First-principles data

Compound & Theory & Remark & Density ρ [g/cm³] & Average CN & Bond length averaged over all bonds [Å] & Energy of formation from the elements [eV atom⁻¹] \\
\hline
amorphous Co64Nb16Ni12Mo8 & r2SCAN meta-GGA & a learned potential made the glass & 9.058 & 12.4 & 2.601 & 0.109 \\